DFT results

Task: estimate the HSE06 hybrid DFT result for PtCuGaAl in F-43m.
Answer: near-Fermi-level density of states (DOS, window half-width ≈ 0.2 eV) 0.184 states/eV per atom and mean carrier speed at the Fermi energy 13.81 10⁵ m/s

Task: estimate the MS1 result for Sc4ZrHg in P4/mmm.
Answer: near-Fermi-level density of states (DOS, window half-width ≈ 0.2 eV) 1.345 states/eV per atom